compound	system	method	shortest Al–Si separation, defect charge +1 [Å]	displacement of Al from the lattice site in charge state +1 [Å]	shortest Al–Si separation, defect charge 0 [Å]	displacement of Al from the lattice site in charge state 0 [Å]	shortest Al–Si separation, defect charge -1 [Å]	displacement of Al from the lattice site in charge state -1 [Å]
zinc-blende carborundum	aluminum on the carbon site	r²SCAN	2.21	0.04	2.19	0.05	2.18	0.01